formula & space group & theory & remark & formation energy referenced to the Immm phases of Pb$_3$S$_2$Te and Pb$_3$Se$_2$Te [meV atom⁻¹] \\
\hline
Pb3SeSTe & No. 15 & HSE12s & doubtful: it includes the strain energy of another functional's geometry & 2.078 \\